First-principles data

[r2SCAN-D4//ωB97X-D3(BJ)] gas-phase dissociative ionization e⁻ + Hf(NMe2) → Hf⁺ + NMe2 + 2 e⁻ (remark: not checked against measurements; an atom's spin-orbit lowering may be too small): thermochemical threshold energy at 0 K = 10.39 eV
[HSE06] near-interfacial Si atom occupying one C site in a stack of SiO2 on the polar planes of 4H-SiC, 3.0 Å into the 4H-SiC from interface 2, the C face, (000-1), of 4H-SiC against SiO2, at a site bonded to 4 Si (remark: one site in one model; one charge is only metastable; includes a wider rearrangement of the stack; this method missed its lab check; includes rebonding): vertical level above valence band of 4H-SiC (charge +2 to +1) = 1.61 eV, relaxation energy after the vertical transition (charge +2 to +1) = 1.71 eV, mass-weighted displacement ΔQ between the charge states (+2/+1) = 12.1 amu^½ Å
[HSE06 on r2SCAN+rVV10 geometries] stack of α-In2Se3-type Ga2Se3 (fourfold side up), α-In2Se3-type Ga2Se3 (fourfold side down) and α-In2Se3-type Ga2Se3 (fourfold side down) (bottom to top) in AcBbA BaAcB AbBcA stacking, sites lettered from the bottom, anions in capitals (remark: not checked against measurements): mean electrostatic potential at layer 2's atoms minus layer 1's (from the bottom) = 7.6 mV, mean electrostatic potential at layer 3's atoms minus layer 2's (from the bottom) = -1271.6 mV
[r2SCAN] α-quartz silicon(IV) oxide (space group No. 154), germanium-oxygen pair (Ge_Si–O_i), charge +2, C1 symmetry, local vibrational mode: the only one, mainly a stretch of O-O (remark: its lab check passed, but had no case like this): harmonic wavenumber = 1478 cm-1, harmonic wavenumber (¹⁸O in place of ¹⁶O at the defect's O) = 1436 cm-1, harmonic wavenumber (¹⁸O in place of ¹⁶O at an O 1.22 Å from the defect's O) = 1438 cm-1
[PBEsol + Landauer transport] O impurity at the fcc Rh Σ9 (221)[1-10] symmetric tilt GB, interstitial, 2.31 solute atoms per nm² (remark: the same calculation in r2SCAN missed its lab check on pure metals' clean boundaries; may not be converged): specific resistance added to the clean boundary's = 0.046 fΩ m², specific resistance = 0.453 fΩ m², mean electron reflection probability = 50.4 %, Landauer conductance per area = 1.113 ×10¹⁵ S/m²
[ωB97M-V/SMD//B3LYP-D4] wet-etch step in which aqueous OH⁻ breaks the Si-H bond of SiGe (modeled as the cluster Si(GeH3)2(OH)-H), 3 further explicit waters, etchant at 1 mol/L, associative path (remark: this method missed its lab check): electronic energy of the product complex relative to the separated reactants = -130.5 kJ/mol
[HSE06 on r2SCAN geometries] amorphous In-Ga-Zn-O (In:Ga:Zn = 1:4:1), H on metal at an O vacancy holding one H (charge +1) (remark: such values missed their lab check, which had only other elements; a learned potential made the glass; some sites include a lasting rearrangement of the glass): size of the quadrupole coupling C_Q of ²H (mean over 6 sites) = 0.074 MHz, size of the quadrupole coupling C_Q of ²H (lowest of 6 sites) = 0.053 MHz, size of the quadrupole coupling C_Q of ²H (highest of 6 sites) = 0.085 MHz, scatter (1σ) of the size of the quadrupole coupling C_Q of ²H (over 6 sites) = 0.011 MHz
[LDA] wurtzite AlN with La on 8.33% of the cation sites, (0001) film at +1% biaxial strain, one quasi-random Al44La4N48 cell, single domain (remark: not checked against measurements): elastic constant C11 = 315 GPa, elastic constant C12 = 127 GPa, elastic constant C13 = 112 GPa, elastic constant C33 = 302 GPa, elastic constant C44 = 96 GPa
[PBE0-D3(BJ)//ωB97X-D3(BJ)] gas-phase reaction e + Pt(O2CH)2 → Pt(O2CH) + O2CH⁺ + 2e with rearrangement of the cation (remark: not checked against measurements): thermochemical threshold energy at 0 K = 12.23 eV
[PBEsol] Al monomer on bare GaN(10-10) (remark: the same calculation in r2SCAN+rVV10 missed its lab check on metal adatoms): adsorption energy from the free atom (negative if bound) = -2.955 eV
[B2GP-PLYP-D3(BJ)//ωB97X-D3(BJ)] gaseous Si(GeH3)(OMe)3, name: (germyl)trimethoxysilane (remark: not checked against measurements; the ion is at best metastable): adiabatic electron affinity = -0.66 eV, anion vertical detachment energy = 0.82 eV
[ωB97M-V//ωB97X-D3(BJ)] gaseous SiMeEt, name: ethyl(methyl)silicon: Si 3p share of the orbital emptied by vertical ionization = 49 %, Si 3s share of the orbital emptied by vertical ionization = 22 %, C 2p share of the orbital emptied by vertical ionization = 16 %, H 1s share of the orbital emptied by vertical ionization = 8 %, root-mean-square radius of the orbital emptied by vertical ionization = 1.7 Å
[r2SCAN] monoclinic hafnium(IV) oxide (space group No. 14), zirconium-hydrogen pair (Zr_Hf–H_i), net spin 1 μB at charge 0 and 0 μB at charge -1, in a metastable form at charge 0 (remark: one charge is never the lowest (negative U); the host also self-traps holes; such barriers missed their lab check, and real ones can be far lower): Marcus capture barrier (hole capture at charge -1) = 0.01 eV
[PBE0-D3(BJ)/SMD//B3LYP-D4] Si–O bond cleavage in the hafnium silicate cluster model Si(OH)3–OHf(OH)3 by F⁻ in aqueous solution, 3 further explicit waters, etchant at 1 mol/L, associative path (remark: this method missed its lab check; the change with temperature is unreliable; the metal has fewer neighbors than in many solids, so may react far more easily than its film; the metal may hold too few waters; forms with a further bridge, which can be much lower, were left out): log10 of the Eyring rate per bond in s⁻¹ (80 °C, 1 mol/L of etchant) = 2.3
[r2SCAN+rVV10] polar orthorhombic (Pca21) HfO2 with Ce on 12.5% of the cation sites, stress-free, one quasi-random Hf28Ce4O64 cell: mean Bader charge of Ce = 2.41 e, mean Bader charge of Hf = 2.73 e, mean Bader charge of O = -1.35 e
[HSE06 ΔSCF on r2SCAN+rVV10 geometries] clean amorphous InGaZnO4 surface, Cl atom (in BCl2; bonded to B, and to Zn of the surface) of reacted BCl3 (split into BCl2 (on O and Zn) and Cl (on Ga)), coverage 0.86 per nm² (remark: its lab check passed, but had no case like this; one small patch, and a learned potential made the glass; other products may be lower): core-level Cl 2p3/2 binding energy (from the vacuum level of the adsorbate-free surface, calibrated to one measured line) = 206.14 eV
[rev-vdW-DF2//r2SCAN+rVV10] initially bare Ru(0001), after adsorbing 1.3 O per nm², reaction H2O(g) → O(surface) + H2(g), 0.76 nm² cell (remark: r2SCAN+rVV10 missed its lab check): mean reaction energy (from zero up to this coverage) = -0.69 eV
[CCSD(T)//ωB97X-D3(BJ)] dissociative electron ionisation of isolated Hf(NH2)3 (products: Hf(NH2)2, NH2⁺, 2 e⁻) (remark: not checked against measurements; the spin-orbit correction may lower a closed shell slightly too much): thermochemical threshold energy at 0 K = 15.31 eV
[DD-PBE0 on r2SCAN+rVV10 geometries] SrTiO3 (perovskite, 8 f.u. cell, 1 Mg in place of Sr), stress-free, space group Amm2 (remark: not checked against measurements): calculated band gap = 3.77 eV
[r2SCAN+rVV10] free-standing (110) slab of tetragonal (P42/nmc) ZrO2 with 6 cation layers, indexed on a 3.6 × 3.6 × 5.2 Å cell, with 1 × (O replaced by NH) on each face per 26 Å² cell (remark: not checked against measurements; it may have no barrier to the lower form; sensitive to the arrangement of H; only metastable; the k-mesh can miss a band edge): ionisation energy (mean of both faces) = 5.78 eV, electron affinity (mean of both faces) = 2.90 eV, calculated band gap (counting any surface states) = 2.88 eV
[r2SCAN+rVV10] one Pb atom on free-standing pristine monolayer 1T-TiS2, where it lands (remark: the spin state depends on the k-mesh): Hirshfeld moment of Pb = 0.01 μB, net spin moment = 0.98 μB
[DD-RSH-CAM] h-BN (space group P63/mmc), vanadium (V, which isn't a vacancy) on B's site (remark: a charge may not be stable; this method missed its lab check): lowest stable charge = -2 e
[optB88-vdW//rev-vdW-DF2] the reaction CHC* → CH* + C* on Al/Sc-terminated Al3Sc(111) precovered with 13.8 N per nm², 1.16 nm² cell (remark: the same calculation in rev-vdW-DF2 missed its lab check on clean surfaces' barriers; the surface itself rearranges; the layer rearranges into a lower form than its reference; the layer has a lower arrangement that the search missed; the barrier may be too high, as the path starts above the reactants' lowest state; counts from the reactant's rearranged layer; the top may be too high, as its layer is in a higher form than the reactant's; the layer is metastable): activation barrier from the adsorbed reactant = 2.99 eV
[optB88-vdW//rev-vdW-DF2] MoO2 adsorbed on Si-terminated tetragonal MoSi2(112) (remark: the same calculation in rev-vdW-DF2 missed its lab check on binding energies): harmonic free energy of adsorption at 10 Pa (200 °C) = -4.51 eV, harmonic free energy of adsorption at 10 Pa (300 °C) = -4.22 eV, harmonic free energy of adsorption at 10 Pa (400 °C) = -3.93 eV
[optB88-vdW//rev-vdW-DF2] SiIN(CH3)2* → SiN(CH3)2* + I* on the Si-terminated TaSi2(10-12) surface (remark: the same calculation in rev-vdW-DF2 missed its lab check): activation barrier from the adsorbed reactant = 0.50 eV
[r2SCAN] amorphous indium-zinc oxide (1:1 In:Zn), O atom (bonded to 3 In and 1 Zn at 1.94 to 2.19 Å), defect-free, quenched sample 3 (remark: such values missed their lab check; a learned potential made the glass): quadrupole coupling C_Q of ¹⁷O = 2.25 MHz, field-gradient asymmetry η = 0.49
[HSE06 on r2SCAN+rVV10 geometries] P42/nmc-phase Hf0.5Zr0.5O2 (tetragonal), stress-free, one quasi-random Hf16Zr16O64 cell (remark: the same calculation in r2SCAN+rVV10 missed its lab check): energy relative to the polar Pca21 phase = 54.2 meV per formula unit
[HSE06] nitrided SiO2 on Si(110), Si dangling bond (backed by three Si, a centre of the Pb family) near the interface, 1.0 Å into the Si from interface 2 (remark: one site in one model): net spin moment (charge state -1) = 0.00 μB, length of the Si atom's shortest bond, to Si (charge state -1) = 2.345 Å, intrinsic atomic orbital (IAO) charge of the Si atom (charge state -1) = -0.33 e
[ωB97M-V/C-PCM//B3LYP-D4] the aqueous cleavage of the Si-Br bond of Si(SiH3)3-Br (a cluster model of silicon after a halogen's etch) by HF, no further explicit waters, etchant at 1 mol/L, direct path with no adduct (remark: this method missed its lab check; the change with temperature is unreliable): log10 of the Eyring rate per bond in s⁻¹ (80 °C, 1 mol/L of etchant) = -9.8
[LDA on r2SCAN geometries] platinum (space group No. 225), 1/6[11-2](111) slip, under 3% compressive strain along the plane's normal, counting the work against that constant stress (remark: not checked against measurements): unstable stacking fault energy (relaxed only along the normal) = 460 mJ/m², fault energy after the whole slip (relaxed only along the normal) = 421 mJ/m²
[ωB97M-V//PBE0-D3(BJ)] gas-phase reaction WOBr → WBr + O (remark: not checked against measurements): reaction enthalpy at 298 K = 710.6 kJ/mol
[LAK] barium monogermanide (space group No. 63), r2SCAN structure, axes c < a < b: product ρλ of resistivity and mean free path (constant mean free path, along a) = 101 ×10⁻¹⁶ Ω m², product ρλ of resistivity and mean free path (constant mean free path, along b) = 246 ×10⁻¹⁶ Ω m², product ρλ of resistivity and mean free path (constant mean free path, along c) = 57.4 ×10⁻¹⁶ Ω m², product ρλ of resistivity and mean free path (constant mean free path, from the conductivity's mean over directions) = 95.5 ×10⁻¹⁶ Ω m²